O6 Sn1 Sr2 Ti1 [Amm2] by SevenNet-l3i5 (machine-learned potential) => volume 13.2 Å³ per atom
Nb2 Se7 Te1 W2 [Cm], +3% biaxial strain in the (100) plane by GFN1-xTB (tight binding) => volume 19.2 Å³ per atom